First-principles data

With PBEsol, we obtain for the HfZrBi(100) surface [I4mm] (11.2 Å thick film) an average DOS within approximately ±0.2 eV of the Fermi level of 0.999 states/eV per atom.
With MS-B86bl, we obtain for a (10-10) slab of Zr₆PdSe₂ (~13 Å thick, indexed on the ordered crystal's axes) an average DOS within approximately ±0.2 eV of the Fermi level of 0.926 states/eV per atom.
With HSE06, we obtain for the (100) surface of Cu8Sb [I4/mmm] (7.8 Å film) an average DOS within approximately ±0.2 eV of the Fermi level of 0.150 states/eV per atom.
Calculations on ScZrRh₂ [Fm-3m] with HSE06 yield an average DOS within approximately ±0.2 eV of the Fermi level of 0.643 states/eV per atom and a mean Fermi speed of 5.020 10⁵ m/s.
Calculations on the Mg₂Y₃Sc(101) surface [P4/mmm] (10.4 Å thick film) with r2SCAN+SOC yield an average DOS within approximately ±0.2 eV of the Fermi level of 1.391 states/eV per atom.
With HSE06, we obtain for VNi₅ [C2/m] an average DOS within approximately ±0.2 eV of the Fermi level of 0.525 states/eV per atom.
With HSE06+D3(BJ), we obtain for InSb2Se [R3m] an average DOS within approximately ±0.2 eV of the Fermi level of 0.341 states/eV per atom and a mean Fermi speed of 6.493 10⁵ m/s.
Calculations on a sheet of PtSe4 [P21/c] (1 layer) with r2SCAN+D3(BJ)+SOC yield an average DOS within approximately ±0.2 eV of the Fermi level of 0.320 states/eV per atom.
With AM05, we obtain for the HfNb₁₁(010) surface [Cmmm] (13.9 Å thick film) an average DOS within approximately ±0.2 eV of the Fermi level of 1.405 states/eV per atom.
With HSEsol, we obtain for the (10-10) surface of Ti3Pd3Ge2Si [P-62m] (11.3 Å film) an average DOS within approximately ±0.2 eV of the Fermi level of 0.438 states/eV per atom.
With HSE06, we obtain for the Hf₂AlSi₂(100) surface [Immm] (5.7 Å thick film) an average DOS within approximately ±0.2 eV of the Fermi level of 0.584 states/eV per atom.
Calculations on the RhZn₂Al₆(10-10) surface [P-62m] (18.4 Å thick film) with mBEEF yield an average DOS within approximately ±0.2 eV of the Fermi level of 0.347 states/eV per atom.
With r2SCAN, we obtain for a (100) slab of RhCo₂Pt (around 7 Å in thickness) an average DOS within approximately ±0.2 eV of the Fermi level of 0.961 states/eV per atom, a spin polarization P close to the Fermi level of -52.31 % and a largest atomic spin magnetic moment of 2.141 μ_B.
Calculations on the PdAuSn₆Sb₂(100) surface [C2] (11.6 Å thick film) with HSE06 yield an average DOS within approximately ±0.2 eV of the Fermi level of 0.340 states/eV per atom.
Calculations on the (001) surface of MnSi₂ (manganese disilicide) [I4/mmm] (11.0 Å thick film) with PBEsol yield an average DOS within approximately ±0.2 eV of the Fermi level of 0.579 states/eV per atom, a spin polarization P close to the Fermi level of 28.77 %, a largest atomic spin magnetic moment of 0.926 μ_B, an E_MAE (easy axis > 0) of 0.003 meV atom⁻¹, a MAE per unit area of the film (positive for easy axis) of 0.038 mJ/m² and an orbital moment m_orb of the most strongly magnetic element of 0.000 μ_B.
With PBEsol, we obtain for Ba₂AuN₂ [C2/c] an average DOS within approximately ±0.2 eV of the Fermi level of 0.602 states/eV per atom.
With r2SCAN, we obtain for In₈Sn [I4/mmm] an average DOS within approximately ±0.2 eV of the Fermi level of 0.424 states/eV per atom.
Calculations on the (110) surface of Sc2Pd2Ge [C2/c] (9.5 Å film) with r2SCAN yield an average DOS within approximately ±0.2 eV of the Fermi level of 0.612 states/eV per atom.
Calculations on the (100) surface of BaCoSi2 [Pmmn] (5.8 Å film) with PBEsol yield an average DOS within approximately ±0.2 eV of the Fermi level of 0.779 states/eV per atom.
With HISS, we obtain for the TaRh₂(001) surface [Cmcm] (3.9 Å thick film) an average DOS within approximately ±0.2 eV of the Fermi level of 0.837 states/eV per atom.
With MVS, we obtain for a (110) slab of TiPd₂Sn (ca. 9 Å thick, outermost palladium exchanged for platinum) an average DOS within approximately ±0.2 eV of the Fermi level of 0.756 states/eV per atom.
Calculations on La₃Au₂As₄ [C2/m] with HSE06 yield an average DOS within approximately ±0.2 eV of the Fermi level of 0.234 states/eV per atom.
Calculations on the WRu₂Zn(110) surface [P4/mmm] (4.3 Å thick film) with r2SCAN+D3(BJ)-ATM yield an average DOS within approximately ±0.2 eV of the Fermi level of 0.948 states/eV per atom.
With r2SCAN, we obtain for the NbRu₂RhAl₂(110) surface [P4mm] (4.3 Å thick film) an average DOS within approximately ±0.2 eV of the Fermi level of 0.809 states/eV per atom.